DFT results

GeSi2 [I41/amd], V_Ge^{0} defect, 30-atom cell, Ge-rich growth conditions | r²SCAN | defect formation energy 4.00 eV
Nb5SnGe2 [Fmmm], neutral Nb-on-Sn antisite, 32-atom cell, from the pure elements | HSE06 (remark: doubtful: it includes the strain energy of another functional's geometry) | defect formation energy 2.18 eV
MgRh4Zn2In [P4/mmm], In_Zn^{0} defect (site 2 of 2), 32-atom supercell, referenced to the pure elements | HSE06 (remark: doubtful: it includes the strain energy of another functional's geometry) | defect formation energy -0.47 eV
Mg3Y3AuCu2 [P31m], Au_Cu^{0} defect, 27-atom supercell, referenced to the pure elements | LDA (remark: doubtful: it includes the strain energy of another functional's geometry) | defect formation energy -1.82 eV
HfGaAl2 [I4/mmm], Ga_Al^{0} defect, 36-atom supercell, referenced to the pure elements | PBEsol | defect formation energy -0.04 eV
La3Cu4P4O2 [I4/mmm], V_P^{0} defect (5-fold site), 26-atom supercell, referenced to the pure elements | r²SCAN | defect formation energy 1.44 eV
Nb4InSiC2 [P-6m2], Nb_i^{0} defect, 32-atom supercell, referenced to the pure elements | r²SCAN | defect formation energy 1.57 eV
Sc3RuCo2Ga3 [P31m], Ga_Co^{0} defect, 27-atom supercell, referenced to the pure elements | r2SCAN+rVV10 (remark: doubtful: it includes the strain energy of another functional's geometry) | defect formation energy -1.03 eV
Hf2Zr2N3 [P-1], neutral N vacancy (next to 3 Hf and 3 Zr), 28-atom cell, from the pure elements | PBEsol | defect formation energy 3.95 eV
Hf3TaSe8 [P-3m1], neutral O interstitial, 36-atom cell, from the pure elements | r2SCAN+D3(BJ) (remark: doubtful) | defect formation energy -1.51 eV
Hf4ZrSSe9 [P3m1], neutral Zr-on-Hf antisite (site 3 of 4), 45-atom cell, from the pure elements | rVV10 | defect formation energy -0.11 eV
Y2Ni3Cu [P63/mmc], Cu_Y^{0} defect, 36-atom supercell, referenced to the pure elements | vdW-DF2 (remark: doubtful: it includes the strain energy of another functional's geometry) | defect formation energy -0.46 eV
Ga6PAs4Sb [Pmm2], V_Ga^{0} defect (site 4 of 6), 24-atom supercell, referenced to the pure elements | PET-OMAD-S (machine-learned potential) | defect formation energy 2.96 eV
Sc2IrCu [Fm-3m], Sc_Ir^{0} defect, 32-atom supercell, referenced to the pure elements | r2SCAN+SOC | defect formation energy 3.52 eV
Ti3GeO8 [P-4m2], O_i^{0} defect, 48-atom supercell, referenced to the pure elements | MACE-MPA-0 (machine-learned potential) | defect formation energy 1.37 eV
W3MoS6Se2 [P-6m2], V_W^{0} defect (next to 6 S), 36-atom supercell, referenced to the pure elements | HSE06 (remark: doubtful: it includes the strain energy of another functional's geometry) | defect formation energy 6.46 eV
MgY4AuZn2 [R-3m], Y_Mg^{0} defect, 32-atom supercell, referenced to the pure elements | PET-MAD-S 1.6 (machine-learned potential) (remark: doubtful) | defect formation energy 1.12 eV
BaCuSn [P63/mmc], Sn_i^{0} defect, 24-atom supercell, referenced to the pure elements | HSE06 (remark: doubtful: it includes the strain energy of another functional's geometry) | defect formation energy -0.44 eV
Pb2SnS2Se [Pm], neutral Se vacancy (next to 4 Pb and 2 Sn), 24-atom cell, from the pure elements | r²SCAN | defect formation energy 2.24 eV
Tl2PdBr4 [P4/mmm], neutral Br-on-Tl antisite, 28-atom cell, from the pure elements | r²SCAN | defect formation energy 3.21 eV
BaBe2N2 [I4/mcm], V_N^{0} defect, 30-atom supercell, referenced to the pure elements | HSE06 (remark: doubtful: it includes the strain energy of another functional's geometry) | defect formation energy 4.30 eV
La3Te2S [P-3m1], La_i^{0} defect, 24-atom supercell, referenced to the pure elements | PBEsol | defect formation energy 3.71 eV
TaMo4Si3 [C2/c], Mo_Ta^{0} defect, 32-atom supercell, referenced to the pure elements | BEEF-vdW (remark: doubtful: it includes the strain energy of another functional's geometry) | defect formation energy -0.18 eV
Zr2PtNiGe4 [Pm], V_Pt^{0} defect, 32-atom supercell, referenced to the pure elements | HSE06 (remark: doubtful: it includes the strain energy of another functional's geometry) | defect formation energy 1.94 eV
HfNbMnCo [F-43m], V_Mn^{0} defect, 32-atom supercell, referenced to the pure elements | r²SCAN | defect formation energy 1.15 eV
NbMo2RuN4 [P3m1], Ru_Mo^{0} defect (site 2 of 2), 32-atom supercell, referenced to the pure elements | r²SCAN | defect formation energy 1.99 eV
TaMoS4 [P1], V_Ta^{0} defect, 36-atom supercell, referenced to the pure elements | HSE06+D3(BJ) (remark: doubtful: it includes the strain energy of another functional's geometry) | defect formation energy 8.24 eV
Zr2Cu2Zn [P4/mbm], V_Zn^{0} defect, 30-atom supercell, referenced to the pure elements | BEEF-vdW (remark: doubtful: it includes the strain energy of another functional's geometry) | defect formation energy 2.58 eV
SiGe [Pmmn], Li_i^{0} defect, 32-atom cell, Ge-rich growth conditions | r²SCAN | defect formation energy 0.30 eV
Sn4S3Se4Te [Pm], V_S^{0} defect (site 1 of 3), 24-atom supercell, referenced to the pure elements | PET-OMAD-S+D3(BJ) (machine-learned potential) | defect formation energy 1.56 eV
HfSn4S3Se7 [P3m1], S_Se^{0} defect (site 3 of 7), 45-atom supercell, referenced to the pure elements | rVV10 | defect formation energy -0.33 eV
K2YBiS4 [P2/m], V_K^{0} defect (site 1 of 2), 32-atom supercell, referenced to the pure elements | r²SCAN | defect formation energy 3.48 eV